We ran rev-vdW-DF2 on the band of the antisymmetric N-C stretch of CH3 bonded to N (mixed with the rock of CH3 bonded to N; one mode per cell) at the reacting site after the step SiMe3* → SiMe2* + Me* (earlier: SiMe3(NMe2) dissociates at its bond to NMe2) on bare Ru(0001) (1.0 nm² cell) (remark: the product may have lower forms) and found that its average interatomic distance in the bonds that stretch is 1.467 angstrom.
We ran ωB97M-V with measured sublimation enthalpies and rev-vdW-DF2's formation energy of the solid on the reaction Ti(N(CH3)2)3Cp(g) + 2 SiHCl3(g) → TiSi(s) + SiCl4(g) + 4 C2H4(g) + 3 HCN(g) + 2 H2(g) + 2 HCl(g) (remark: this method missed its lab check) and found that its Δ_rH(298 K) is 7.51 eV.
We ran PBEsol with a finer k-mesh on r²SCAN+rVV10 geometries on a short-circuited CoSi2(001)/ZrO2(001)/CoSi2(001) capacitor with a ferroelectric Pca2_1 film and Co-terminated electrodes (8 cation layers thick, fluorite-type CoSi2 strained to match the film, abrupt interfaces, single domain, polarization relative to cubic fluorite) (remark: the same calculation in r2SCAN+rVV10 missed its lab check; includes any change in the interface's bonding) and found that its n-type Schottky barrier for P away from the electrode relative to P toward it is -1.40 eV.
When the complex formed by a Mg atom occupying a Ga lattice site and a vacancy on the Ga sublattice (MgGa–VGa) in GaN (net spin moment: 2 μB for charge +2, 1 μB for charge +1) is calculated with r2SCAN (remark: the same atoms are lower as another defect; one charge would lose its carrier to a band), the offset ΔQ of the potential energy curve minima for charge states +2 and +1 is 1.79 amu^½ Å and the largest single-atom relaxation between charge states +2 and +1 is 0.19 angstrom.
We ran PBE0-D3(BJ)//ωB97X-D3(BJ) on the gas-phase abstraction MoH2(EtCp)2 + H → MoH2(cyclo[C(CH2CH2)CHCHCHCH])(EtCp) + H2 (remark: the same calculation in ωB97M-V missed its lab check on activation energies) and found that its enthalpy barrier at 298 K with respect to the free reactants on the doublet potential energy surface is 23.3 kJ/mol.
When a free-standing 0.71 nm thick (110) film of Al3Zr [I4/mmm] (D023 structure, 5 atomic layers, both faces Al-terminated, 300 K, current along [1-10]) is calculated with PBEsol + non-self-consistent spin-orbit coupling on rescaled r²SCAN geometries (remark: not checked against measurements), the ballistic electrical conductance per unit width with a rigid -0.2 eV shift of the Fermi level is 5.06 G₀/nm, the ballistic electrical conductance per unit width with a rigid -0.1 eV shift of the Fermi level is 4.88 G₀/nm, the ballistic electrical conductance per unit width with a rigid +0.1 eV shift of the Fermi level is 3.13 G₀/nm and the ballistic electrical conductance per unit width with a rigid +0.2 eV shift of the Fermi level is 2.37 G₀/nm.
We ran ωB97M-V//ωB97X-D3(BJ) on the gas-phase dissociation LaCl2(NEt2) → LaCl(NEt2) + Cl (remark: not checked against measurements) and found that its energy required to break the bond at T = 0 K is 5.44 eV.
We ran r2SCAN on the F-43m AlP host with tellurium incorporated at 3.12% of the phosphorus lattice positions (7.6×10²⁰ cm⁻³) (neutral dopants arranged periodically, fixed undoped r2SCAN cell, without spin-orbit interaction) (remark: not checked against measurements) and found that its rigid-band Fermi level above the CBM of the pristine host at the same electron density is 0.352 eV and its rigid-band density of states at the Fermi level of the undoped host at the same electron concentration is 3.8e+21 per eV per cm³.